According to BEEF-vdW, the point defect B_i^× in orthorhombic Sr2Rh5Zn5 [Pmmm] (24-atom cell) has a N(E) within ~0.4 eV of E_F of 0.533 states/eV per atom.
According to DFT-HSE06, Pb substituting for Ag in Ba2SrAg6 [P6/mmm] (8.33% Pb) has a N(E) within ~0.4 eV of E_F of 0.406 states/eV per atom.
According to DFT-PBEsol, CuFe2S3 [Pnma] (remark: doubtful: the run may have ended in a false, metastable or unconverged electronic or spin state) has a N(E) within ~0.4 eV of E_F of 0.692 states/eV per atom.
According to DFT-PBEsol, orthorhombic Hf6Zn5CoN2 [Ima2] (middle pair) (remark: doubtful: the average over energy may be far from the value at the Fermi level itself, and can even change the other way) has a N(E) within ~0.4 eV of E_F of 0.581 states/eV per atom.
At the DFT-PBEsol level, the point defect W_V (next to 4 Pt and 10 V) in tetragonal V7Pt [I4/mmm] (1 in 28) shows a N(E) within ~0.4 eV of E_F of 0.865 states/eV per atom.
At the r²SCAN+SOC level, tetragonal Ca2RhIn8 [P4/mmm] shows a N(E) within ~0.4 eV of E_F of 0.391 states/eV per atom.
According to MS1, Sr substituting for Ce in CeNi2Al3 [P6/mmm] (1 in 6) (remark: doubtful: the result may have an error that comes from the set-up or the analysis) has a N(E) within ~0.4 eV of E_F of 1.103 states/eV per atom.
According to HSEsol, HfNb2Mo8 [C2/m] has a N(E) within ~0.4 eV of E_F of 0.477 states/eV per atom.
At the DFT-r2SCAN level, La2Pt3Ga4Al [P-4m2] shows a N(E) within ~0.4 eV of E_F of 0.543 states/eV per atom.
According to DFT-HSE06, the point defect S_P (site 2 of 3) in tetragonal Y2RuNi3P4 [P-4m2] (1 in 16) has a N(E) within ~0.4 eV of E_F of 0.318 states/eV per atom.
According to rSCAN, Mo6NiRh [Pm-3] has a N(E) within ~0.4 eV of E_F of 1.121 states/eV per atom.
At the DFT-PBEsol level, a freestanding sheet of HfVS2Se2 shows a N(E) within ~0.4 eV of E_F of 0.490 states/eV per atom, a spin polarization around the Fermi energy of 59.47 % and a highest spin magnetic moment among all atomic sites of 0.991 Bohr magnetons.
According to DFT-r2SCAN, tetragonal Au2AgZn [P4/mmm] has a N(E) within ~0.4 eV of E_F of 0.250 states/eV per atom.
At the rVV10 level, the point defect V_S^× (next to 1 Ge and 2 Sb) in triclinic Ge2SbS3 [P-1] (36-atom cell) shows a N(E) within ~0.4 eV of E_F of 0.248 states/eV per atom.
At the BEEF-vdW level, the point defect Sc_Yb in cubic YbHg [Pm-3m] (1 in 16) shows a N(E) within ~0.4 eV of E_F of 0.533 states/eV per atom.
At the DFT-r2SCAN level, the point defect V_Zn^× (6-fold site) in rhombohedral Zn13Al2 [R-3m] (30-atom cell) shows a N(E) within ~0.4 eV of E_F of 0.334 states/eV per atom.
According to DFT-HSE06, monoclinic Pt5Ag3 [C2/m] has a N(E) within ~0.4 eV of E_F of 0.616 states/eV per atom.
At the DFT (LDA) level, Fe2Co3PdPt [Cm] shows a N(E) within ~0.4 eV of E_F of 1.200 states/eV per atom, a spin polarization around the Fermi energy of -39.26 % and a highest spin magnetic moment among all atomic sites of 2.638 Bohr magnetons.
At the DFT-r2SCAN level, U3Si2C2 [I4/mmm] shows a N(E) within ~0.4 eV of E_F of 1.210 states/eV per atom, a spin polarization around the Fermi energy of 62.02 % and a highest spin magnetic moment among all atomic sites of 1.870 Bohr magnetons.
At the vdW-DF2 level, a neutral Ti vacancy (site 3 of 3) in Ti3VSi2Ge2 [Pmmm] (32-atom cell) shows a N(E) within ~0.4 eV of E_F of 0.692 states/eV per atom.
At the vdW-DF level, tetragonal La2PdZnAs2O2 [P-4m2] shows a N(E) within ~0.4 eV of E_F of 0.395 states/eV per atom.
At the DFT-r2SCAN level, the point defect Pb_Sn in hexagonal MgTi4SnC2 [P-6m2] (1 in 4) shows a N(E) within ~0.4 eV of E_F of 0.531 states/eV per atom.
At the r²SCAN+D3(BJ) level, the point defect Nb_Ta in trigonal ZrTaSe2Te2 [P-3m1] (14.3% Nb) (remark: doubtful: the cells may differ in a second way, such as a distortion that only some of them made, so their differences needn't come from the stated change) shows a N(E) within ~0.4 eV of E_F of 0.382 states/eV per atom.
At the DFT-PBEsol level, tetragonal Zr2Ti2PdAu [I-4m2] shows a N(E) within ~0.4 eV of E_F of 0.764 states/eV per atom, a G_VRH of 41.17 GPa, an isotropic Young's modulus in the Voigt–Reuss–Hill (VRH) scheme of 112.4 GPa, a frequency of the highest optical mode at Γ in the computed cell of 259.7 cm-1, a mixing energy relative to Zr4PdAu and Ti4PdAu in the P4/mmm structure of 38.26 meV per atom and a ν_H of 0.365.